{"compound": "cubic ZnS(110)/cubic AlSb(110) heterointerface", "method": "r²SCAN+rVV10 with HSE06 band edges", "ΔEv (ZnS relative to AlSb) [eV]": -1.50, "ΔEc (ZnS relative to AlSb) [eV]": 0.350}
{"compound": "orthorhombic LaLuO₃(100)/rhombohedral NaHoS₂(101̄4) heterointerface", "method": "r²SCAN+rVV10 with HSE06 band edges", "remark": "4f levels left out", "ΔEv (LaLuO₃ relative to NaHoS₂) [eV]": -1.34, "ΔEc (LaLuO₃ relative to NaHoS₂) [eV]": 2.11}
{"compound": "F-43m ZnSe(110) on P4mm BaTiO3(100), fit 4", "method": "r²SCAN+rVV10 with HSE06 band edges", "ΔEv (ZnSe relative to BaTiO₃) [eV]": 1.53, "ΔEc (ZnSe relative to BaTiO₃) [eV]": 0.583}
{"compound": "cubic SrTiO₃(100)/rhombohedral NaYS₂(101̄4) heterointerface", "method": "r²SCAN+rVV10 with HSE06 band edges", "ΔEv (SrTiO₃ relative to NaYS₂) [eV]": -1.67, "ΔEc (SrTiO₃ relative to NaYS₂) [eV]": -1.52}
{"compound": "orthorhombic BaSiN₂(010)/cubic KCl(110) heterointerface", "method": "r²SCAN+rVV10 with HSE06 band edges", "ΔEv (BaSiN₂ relative to KCl) [eV]": 4.40, "ΔEc (BaSiN₂ relative to KCl) [eV]": 1.94}
{"compound": "tetragonal ZrO₂(100)/cubic PbS(110) heterointerface, coincidence cell 2", "method": "r²SCAN+rVV10 with HSE06 band edges", "ΔEv (ZrO₂ relative to PbS) [eV]": -2.73, "ΔEc (ZrO₂ relative to PbS) [eV]": 2.52}
{"compound": "orthorhombic CsCuO(100)/HfO₂(010) [Pbca] heterointerface, coincidence cell 2", "method": "r²SCAN+rVV10 with HSE06 band edges", "ΔEv (CsCuO relative to HfO₂) [eV]": 2.98, "ΔEc (CsCuO relative to HfO₂) [eV]": -0.844}
{"compound": "tetragonal CaGeN₂(001)/cubic NaCl(100) heterointerface", "method": "r²SCAN+rVV10 with HSE06 band edges", "ΔEv (CaGeN₂ relative to NaCl) [eV]": 2.57, "ΔEc (CaGeN₂ relative to NaCl) [eV]": -0.104}
{"compound": "cubic LiI(100)/tetragonal GeO₂(100) heterointerface", "method": "r²SCAN+rVV10 with HSE06 band edges", "ΔEv (LiI relative to GeO₂) [eV]": 2.60, "ΔEc (LiI relative to GeO₂) [eV]": 3.82}
{"compound": "tetragonal Cu₂ZnSnSe₄(001)/tetragonal BiOF(001) heterointerface", "method": "r²SCAN+rVV10 with HSE06 band edges", "ΔEv (Cu₂ZnSnSe₄ relative to BiOF) [eV]": 3.40, "ΔEc (Cu₂ZnSnSe₄ relative to BiOF) [eV]": -0.0418}
{"compound": "cubic ZnTe(110)/tetragonal ZrO₂(100) heterointerface, coincidence cell 3", "method": "r²SCAN+rVV10 with HSE06 band edges", "ΔEv (ZnTe relative to ZrO₂) [eV]": 2.88, "ΔEc (ZnTe relative to ZrO₂) [eV]": -0.778}
{"compound": "cubic LiF(100)/rhombohedral LiCoO₂(101̄4) heterointerface", "method": "r²SCAN+rVV10 with HSE06 band edges", "ΔEv (LiF relative to LiCoO₂) [eV]": -3.79, "ΔEc (LiF relative to LiCoO₂) [eV]": 3.81, "expt.": "the interface of LiF with LiCoO2: valence band offset 4.5 eV (in size, film, LiF thermally evaporated on LiCoO2, XPS core levels)"}
{"compound": "cubic SrSe(100)/cubic Na₃OCl(100) heterointerface, coincidence cell 2", "method": "r²SCAN+rVV10 with HSE06 band edges", "ΔEv (SrSe relative to Na₃OCl) [eV]": 1.28, "ΔEc (SrSe relative to Na₃OCl) [eV]": 0.558}
{"compound": "rhombohedral LiCoO₂(0001)/tetragonal CuGaSe₂(103) heterointerface", "method": "r²SCAN+rVV10 with HSE06 band edges", "ΔEv (LiCoO₂ relative to CuGaSe₂) [eV]": -1.26, "ΔEc (LiCoO₂ relative to CuGaSe₂) [eV]": 1.63}
{"compound": "orthorhombic GeSe(001)/cubic ZnTe(110) heterointerface", "method": "r²SCAN+rVV10 with HSE06 band edges", "ΔEv (GeSe relative to ZnTe) [eV]": 0.410, "ΔEc (GeSe relative to ZnTe) [eV]": -0.293}
{"compound": "Cmce Bi2TeO6(010) on P-4m2 Ga2AsP(001) [zincblende (100)]", "method": "r²SCAN+rVV10 with HSE06 band edges", "ΔEv (Bi₂TeO₆ relative to Ga₂AsP) [eV]": -1.21, "ΔEc (Bi₂TeO₆ relative to Ga₂AsP) [eV]": -0.00116}